bulk layered hexagonal (P63/mmc) AlN | PBEsol on r2SCAN+rVV10 geometries (remark: not checked against measurements) | total energy with respect to the bulk wurtzite structure (space group P63mc): 183.6 meV per cation